We ran rev-vdW-DF2//r2SCAN+rVV10 on the etch step (*NH)2(*O)SiF + HF(g) + HF(g) → (*NH)(*O)SiF2···*NH2 + HF(g) (HF adding across the Si-N back bond, with a second HF as the proton's relay; NH in place of two of the site's O neighbours) on α-cristobalite SiO2(101) with 4.9 single silanols per nm² (1.63 nm² cell) (remark: not checked against measurements; a better way to the gas may need less) and found that its E_des of the gaseous product is 0.62 eV.